According to r²SCAN, TiPdNi2Ge2 (P4mm) has a transverse sound velocity vt of the polycrystalline aggregate of 2.564 km/s and a θD^el of 357.0 K.
At the r²SCAN level, Ti3Co4 (I4/mmm) shows a transverse sound velocity vt of the polycrystalline aggregate of 3.589 km/s and a θD^el of 502.5 K.
According to GGA-PBEsol, ordered Sr0.5Ca0.5PtO3 (C2/m) has a transverse sound velocity vt of the polycrystalline aggregate of 2.896 km/s and a θD^el of 423.4 K.
According to GGA-PBEsol, BaGd2Se3 (P-3m1) (on the lattice of BaLa2Se3) has a transverse sound velocity vt of the polycrystalline aggregate of 2.130 km/s and a θD^el of 227.0 K.